InSb₃STe₅ (space group No. 6), on the lattice of BiSb3STe5; r2SCAN+D3(BJ); nearest-neighbor distance averaged over all atoms: 2.870 angstrom; average distance from the In site to its 6 nearest neighbors: 2.929 angstrom
V4NbB4 (space group I4/m), on the lattice of V4NbC4; r²SCAN; nearest-neighbor distance averaged over all atoms: 2.070 angstrom; average distance from the B site to its 6 nearest neighbors: 2.093 angstrom
SiO₂ (space group No. 182), +2.25% shear strain between [11-20] and [1-100]; r²SCAN; nearest-neighbor distance averaged over all atoms: 1.607 angstrom; smallest first-neighbour distance of oxygen: 1.602 angstrom; distance from O to its farthest first-shell neighbor: 1.613 angstrom
1T-TiS₂, +2% uniaxial strain along [11-20], other dimensions held; r2SCAN+D3(BJ); nearest-neighbor distance averaged over all atoms: 2.413 angstrom; smallest first-neighbour distance of titanium: 2.413 angstrom; distance from Ti to its farthest first-shell neighbor: 2.430 angstrom
4H-SiC (space group No. 186), -3.6% biaxial strain in the (0001) plane, other dimensions held; r²SCAN; nearest-neighbor distance averaged over all atoms: 1.831 angstrom; smallest first-neighbour distance of carbon: 1.830 angstrom; distance from C to its farthest first-shell neighbor: 1.872 angstrom
Li2O (space group Fm-3m), +6.75% shear strain between [001] and [110]; r²SCAN; nearest-neighbor distance averaged over all atoms: 1.923 angstrom; smallest first-neighbour distance of oxygen: 1.923 angstrom; distance from O to its farthest first-shell neighbor: 2.043 angstrom
In₂BNP₂ (space group No. 8), on the lattice of Ga2BNP2; GGA-PBEsol; nearest-neighbor distance averaged over all atoms: 1.822 angstrom; average distance from the In site to the atoms in its nearest-neighbour shell: 2.069 angstrom
CaRhCoP₂ (space group No. 119), +4.5% shear strain between [110] and [001]; r²SCAN; nearest-neighbor distance averaged over all atoms: 2.432 angstrom; smallest first-neighbour distance of rhodium: 2.305 angstrom; distance from Rh to its farthest first-shell neighbor: 2.329 angstrom
Y₂Cu₂GeSn (space group No. 187), on the lattice of La2Cu2GeSn; GGA-PBEsol; nearest-neighbor distance averaged over all atoms: 2.762 angstrom; average distance from the Y site to its 12 nearest neighbors: 3.252 angstrom
SrHOI (space group P63mc), -3% biaxial strain in the (0001) plane, other dimensions held; r²SCAN; nearest-neighbor distance averaged over all atoms: 1.857 angstrom; smallest first-neighbour distance of iodine: 3.012 angstrom; distance from I to its farthest first-shell neighbor: 3.809 angstrom
WAlO4 (space group Cmmm), +2% biaxial strain in the (001) plane, other dimensions held; r²SCAN; nearest-neighbor distance averaged over all atoms: 1.930 angstrom; smallest first-neighbour distance of aluminum: 1.917 angstrom; distance from Al to its farthest first-shell neighbor: 1.947 angstrom
ordered HgS₀.₄Se₀.₆ (space group No. 160), on the lattice of Cd5S2Se3; r²SCAN; nearest-neighbor distance averaged over all atoms: 2.597 angstrom; average distance from the Hg site to its 4 nearest neighbors: 2.613 angstrom
Mn₂GaB₆ (space group No. 166), on the lattice of Al2GaB6; r²SCAN; nearest-neighbor distance averaged over all atoms: 1.961 angstrom; average distance from the Mn site to its 12 nearest neighbors: 2.413 angstrom
Co₈N (space group No. 225), +1.5% shear strain between [001] and [110]; r²SCAN; nearest-neighbor distance averaged over all atoms: 2.021 angstrom; smallest first-neighbour distance of cobalt: 1.878 angstrom; distance from Co to its farthest first-shell neighbor: 2.555 angstrom
MgS₂ (space group No. 205), +2% biaxial strain in the (001) plane, other dimensions held; r²SCAN; nearest-neighbor distance averaged over all atoms: 2.262 angstrom; smallest first-neighbour distance of magnesium: 2.598 angstrom; distance from Mg to its farthest first-shell neighbor: 2.642 angstrom
TaVNbRu (space group No. 99), on the lattice of TaVMoRu; r²SCAN; nearest-neighbor distance averaged over all atoms: 2.664 angstrom; average distance from the Nb site to its 14 nearest neighbors: 2.886 angstrom
ZnSc₂SnN₄ (space group No. 82), on the lattice of ZnAl2SnN4; r²SCAN; nearest-neighbor distance averaged over all atoms: 1.952 angstrom; average distance from the Sc site to its 4 nearest neighbors: 1.988 angstrom
CuIn₃Sb₂Te₂ (space group No. 115), -3% uniaxial strain along [100], other dimensions held; r²SCAN; nearest-neighbor distance averaged over all atoms: 2.710 angstrom; smallest first-neighbour distance of copper: 2.577 angstrom; distance from Cu to its farthest first-shell neighbor: 2.598 angstrom
PdSbAs (space group No. 31), +1.6% biaxial strain in the (001) plane, other dimensions held; r²SCAN; nearest-neighbor distance averaged over all atoms: 2.574 angstrom; smallest first-neighbour distance of palladium: 2.531 angstrom; distance from Pd to its farthest first-shell neighbor: 2.698 angstrom
ThN (space group No. 225), on the lattice of ScN; r²SCAN; nearest-neighbor distance averaged over all atoms: 2.255 angstrom; average distance from the Th site to its 6 nearest neighbors: 2.255 angstrom
Mg₃Ca (space group No. 225), on the lattice of Mg3La; r²SCAN; nearest-neighbor distance averaged over all atoms: 3.248 angstrom; average distance from the Ca site to its 8 nearest neighbors: 3.248 angstrom
Ba₂SbBr (space group No. 123), on the lattice of Sr2SbBr; r²SCAN; nearest-neighbor distance averaged over all atoms: 3.232 angstrom; average distance from the Ba site to its 6 nearest neighbors: 3.304 angstrom
AgCuAl4 (space group P4/mcc), on the lattice of IrCuAl4; GGA-PBEsol; nearest-neighbor distance averaged over all atoms: 2.519 angstrom; average distance from the Ag site to its 10 nearest neighbors: 2.678 angstrom
CaAuB (space group No. 187), on the lattice of CaIrB; r²SCAN; nearest-neighbor distance averaged over all atoms: 2.400 angstrom; average distance from the Au site to its 3 nearest neighbors: 2.066 angstrom
GaS (space group No. 166), +3.38% shear strain between [1-100] and [0001]; r2SCAN+D3(BJ); nearest-neighbor distance averaged over all atoms: 2.328 angstrom; smallest first-neighbour distance of sulfur: 2.328 angstrom; distance from S to its farthest first-shell neighbor: 2.329 angstrom
InGaN2 (space group P3m1), -3% uniaxial strain along [0001], other dimensions held; r²SCAN; nearest-neighbor distance averaged over all atoms: 1.977 angstrom; smallest first-neighbour distance of gallium: 1.902 angstrom; distance from Ga to its farthest first-shell neighbor: 2.016 angstrom
RbHS (space group R3m), on the lattice of CsHS; HSE; nearest-neighbor distance averaged over all atoms: 1.972 angstrom; average distance from the Rb site to its 3 nearest neighbors: 3.234 angstrom
K₂BaSnI₆ (space group No. 146), +1.6% uniaxial strain along [11-20], other dimensions held; HSE; nearest-neighbor distance averaged over all atoms: 3.306 angstrom; smallest first-neighbour distance of barium: 3.439 angstrom; distance from Ba to its farthest first-shell neighbor: 3.486 angstrom
VNb₂CN₂ (space group No. 139), on the lattice of TiNb2CN2; r²SCAN; nearest-neighbor distance averaged over all atoms: 2.109 angstrom; average distance from the V site to its 6 nearest neighbors: 2.196 angstrom
Y₃AsBi₂ (space group No. 164), on the lattice of Y3PBi2; r²SCAN; nearest-neighbor distance averaged over all atoms: 3.020 angstrom; average distance from the As site to its 6 nearest neighbors: 2.939 angstrom
GaAlPSb (space group No. 26), on the lattice of GaAlAsSb; r²SCAN; nearest-neighbor distance averaged over all atoms: 2.493 angstrom; average distance from the P site to its 4 nearest neighbors: 2.453 angstrom
LaCaAuAg (space group No. 216), on the lattice of SrCaAuAg; r²SCAN; nearest-neighbor distance averaged over all atoms: 3.247 angstrom; average distance from the La site to its 8 nearest neighbors: 3.247 angstrom